Simulation summary

According to r²SCAN+rVV10, a surface O atom (bonded to 2 Ti; level with the surface's top heavy atom; one of 6 alike) of bare anatase TiO2(101) has a d_min(O–Ti) of 1.82 Å and a longest O–Ti bond of 1.84 Å.